DFT results

## fluorinated monoclinic HfO2(001) with 7.6 × 10¹⁴ bridging F atoms/cm², surface Hf atom (bonded to 4 O and 2 F, and to Cl of the adsorbate; 1.0 Å below the adsorbate-free surface's top heavy atom) beside intact adsorbed HfCl4, θ = 0.95 nm⁻²
PBEsol ΔSCF on r2SCAN+rVV10 geometries results
remark: its lab check passed, but had no case like this; one of several forms of this termination; the surface is metastable, as it has a lower form; its calibration, in a metal, may not carry over; less sure for a transition metal in a compound
hafnium 4f7/2 ionisation energy referred to the adsorbate-free surface's vacuum level after calibration against a single measured line: 22.19 eV